| Compound | Symmetry | Functional | Shear modulus (Hill average) [GPa] | Young's modulus (Hill average) [GPa] | Elastic constant C11 [GPa] | Elastic constant C12 [GPa] | Elastic constant C13 [GPa] |
|---|---|---|---|---|---|---|---|
| Sc2GaAl2N5 | R3m | DFT (PBEsol) | 153.3 | 376.6 | 467.8 | 131.0 | 91.20 |